First-principles data

H at an O vacancy near the interface of SiO2 with the polar faces of 4H-SiC, 5.0 Å into a-SiO2 from interface 1 (a-SiO2 on Si-face (0001) 4H-SiC) by HSE06 hybrid DFT (remark: one site in one model; shallow levels aren't counted) → favoured charge state with the Fermi energy at the 4H-SiC VBM 1 e, stable charge state at the CBM of 4H-SiC 0.00 e